Computed values

## Ag2TeO3 (Pma2)
MACE-MPA-0+D3(BJ) (machine-learned potential) results
E$_f$: -0.65 eV atom⁻¹

## CoAg (P-6m2)
PBEsol results
E$_f$: 0.46 eV atom⁻¹

## Ga$_2$InLuO$_6$ (P-3m1)
PBE results
E$_f$: -2.16 eV atom⁻¹

## TiSc$_2$SrO$_6$ (Imm2)
PBEsol results
E$_f$: -3.31 eV atom⁻¹

## Sn$_2$ScKO$_6$ (Amm2)
PBE results
E$_f$: -1.93 eV atom⁻¹

## ordered PbSnSe$_{1.5}$Te$_{1.5}$ (Cm)
LDA results
E$_f$: -0.25 eV atom⁻¹

## VScSe2Te2 (P-6m2)
r2SCAN results
remark: doubtful: it includes the strain energy of another functional's geometry
E$_f$: -0.82 eV atom⁻¹

## cubic SrSnO3 (Pm-3m)
TPSS results
E$_f$: -2.27 eV atom⁻¹

## NiInSb (Pna2$_1$)
PBE results
E$_f$: -0.08 eV atom⁻¹

## ordered YSc$_{0.5}$Al$_{0.5}$N$_2$ (R3m)
r2SCAN results
E$_f$: -1.72 eV atom⁻¹

## HfSi$_3$C$_2$Ge$_2$ (Cm)
LDA results
E$_f$: 0.00 eV atom⁻¹

## B$_2$NSb (P-6m2)
PET-OMAD-S (machine-learned potential) results
remark: doubtful: it includes the strain energy of another functional's geometry
E$_f$: 1.58 eV atom⁻¹

## B$_3$P$_2$As (Cm)
r2SCAN results
E$_f$: -0.34 eV atom⁻¹

## PtSn4-type Sn$_4$Ir
PET-MAD-S 1.6 (machine-learned potential) results
E$_f$: -0.15 eV atom⁻¹

## ordered Ta$_{0.75}$Nb$_{0.25}$Al$_2$ (P3m1)
PBEsol results
E$_f$: -0.21 eV atom⁻¹

## ordered Ta$_{0.5}$Nb$_{0.5}$Co$_3$ (P-6m2)
PBE results
remark: doubtful: it includes the strain energy of another functional's geometry
E$_f$: -0.16 eV atom⁻¹

## In$_2$ScYN$_4$ (Imma), Imma order with 62% unlike pairs
PBEsol results
E$_f$: -0.86 eV atom⁻¹

## Ga$_5$InP$_2$As$_4$ (Pm)
PBEsol results
E$_f$: -0.30 eV atom⁻¹

## Mg$_3$Pd$_2$ (P-3m1)
PBE results
remark: doubtful: it includes the strain energy of another functional's geometry
E$_f$: -0.54 eV atom⁻¹

## ordered MgSn$_{0.75}$Si$_{0.25}$As$_2$ (P3m1)
PET-OMat-S (machine-learned potential) results
E$_f$: -0.23 eV atom⁻¹

## In$_7$P$_4$As$_3$ (Cm)
PET-OMAD-S (machine-learned potential) results
E$_f$: -0.20 eV atom⁻¹

## Pt3Co5Si8 (Cm)
PBE results
E$_f$: -0.60 eV atom⁻¹

## HfSiC2 (P3m1)
PBEsol results
E$_f$: -0.07 eV atom⁻¹

## SnPdCuAu (P3m1)
PBEsol results
E$_f$: -0.01 eV atom⁻¹